[GGA-PBEsol] cubic copper (#225), adsorbed atomic Se on the (111) surface, stepped (557) surface, unreconstructed, close-packed {100}-faceted steps, 12.4 Å terraces, Se adsorbed every 7.6 Å along the step, coordinated to 2 step-edge Cu (remark: not checked against measurements; on a coarse k-mesh; may be a saddle): energy relative to the most stable step site = 0.91 eV